Calculated properties

Task: estimate the PBE+D3(BJ) result for HfVS4 (C2/m) (no spin).
Answer: a-axis length 12.67 Å, b-axis length 3.374 Å, c 5.877 Å, ρ_calc 5.300 g/cm³ and mean nearest-neighbor separation 2.402 Å

Q: What does DFT-PBEsol give for ErNbO4 (I-4m2) (+1% biaxial strain in the (001) plane)?
A: The a-axis length is 4.033 Å, the c is 10.68 Å, the ρ_calc is 6.200 g/cm³, the mean nearest-neighbor separation is 2.009 Å, the d_min(Nb–first shell) is 1.949 Å and the distance from Nb to its farthest first-shell neighbor is 2.034 Å.

Task: estimate the DFT-PBEsol result for CuAu-ordered AlGaAs2 (P-4m2).
Answer: a-axis length 4.012 Å, c 5.669 Å, ρ_calc 4.487 g/cm³ and mean nearest-neighbor separation 2.456 Å

Task: estimate the DFT-PBEsol result for rutile NbO2 (P42/mnm).
Answer: a-axis length 4.921 Å, c 2.886 Å, ρ_calc 5.935 g/cm³ and mean nearest-neighbor separation 2.012 Å
Experimentally, it has a = 4.846, c = 3.031 Å (rutile, high-temperature form) and a density of 5.9 g/cm³ (rutile type).

Task: estimate the DFT (r2SCAN) result for HfZrTi2NbN5 (Imm2) (-1% uniaxial strain along [010]).
Answer: a-axis length 3.127 Å, b-axis length 4.378 Å, c 15.61 Å, ρ_calc 8.213 g/cm³, mean nearest-neighbor separation 2.174 Å and d_min(Hf–first shell) 2.173 Å

Task: estimate the DFT-PBE result for NbTi3O8 (C2/m) (+1.2% biaxial strain in the (001) plane).
Answer: a-axis length 9.525 Å, b-axis length 6.057 Å, c 4.638 Å, ρ_calc 4.524 g/cm³, mean nearest-neighbor separation 1.994 Å and d_min(Nb–first shell) 2.005 Å

Task: estimate the DFT (LDA) result for ordered Zr0.5Ti0.5O2 (Cmmm) (+3.6% biaxial strain in the (001) plane).
Answer: a-axis length 6.830 Å, b-axis length 6.893 Å, c 3.023 Å, ρ_calc 4.739 g/cm³, mean nearest-neighbor separation 2.003 Å and d_min(Ti–first shell) 1.977 Å
When unstrained Zr0.5Ti0.5O2 (orthorhombic, Pbcn) is measured, the density is 5.15 g/cm³ (theoretical density from unit cell).

Q: What does DFT-PBE give for ZrNbN2 (P4/mmm) (+3.6% biaxial strain in the (001) plane)?
A: The a-axis length is 3.302 Å, the c is 4.443 Å, the ρ_calc is 7.272 g/cm³, the mean nearest-neighbor separation is 2.222 Å, the d_min(N–first shell) is 2.222 Å and the distance from N to its farthest first-shell neighbor is 2.335 Å.

Task: estimate the DFT-PBE result for ScInAlN3 (I4mm).
Answer: a-axis length 3.181 Å, c 13.26 Å, ρ_calc 5.664 g/cm³ and mean nearest-neighbor separation 2.089 Å

Q: What does DFT-PBEsol give for TiWC (P3m1)?
A: The a-axis length is 2.982 Å, the c is 4.791 Å, the ρ_calc is 10.97 g/cm³ and the mean nearest-neighbor separation is 2.103 Å.

Task: estimate the DFT-PBEsol result for Sn3Se2Te (P-3m1) (-1.5% biaxial strain in the (0001) plane).
Answer: a-axis length 4.214 Å, c 10.64 Å, ρ_calc 6.511 g/cm³, mean nearest-neighbor separation 2.989 Å, d_min(Sn–first shell) 2.966 Å and distance from Sn to its farthest first-shell neighbor 3.103 Å

Q: What does DFT-PBE give for Sc4TiMn24 (I-43m)?
A: The a-axis length is 8.913 Å.

Q: What does PBE+U give for Rb2GdAgCl6 (Fm-3m)?
A: The a-axis length is 10.82 Å.

Q: What does PBE+D3(BJ) give for SnZnO2 (P4mm)?
A: The a-axis length is 3.888 Å, the c is 4.440 Å, the ρ_calc is 5.347 g/cm³ and the mean nearest-neighbor separation is 2.075 Å.

Task: estimate the PBE+D3(BJ) result for Hf2ZrSnS8 (P2/m) (+2.4% biaxial strain in the (001) plane).
Answer: a-axis length 6.456 Å, b-axis length 3.709 Å, c 11.38 Å, ρ_calc 5.018 g/cm³, mean nearest-neighbor separation 2.567 Å and d_min(Hf–first shell) 2.563 Å

Task: estimate the PBE+U result for Li2Eu2Fe15 (R-3m).
Answer: a-axis length 8.746 Å and c 12.00 Å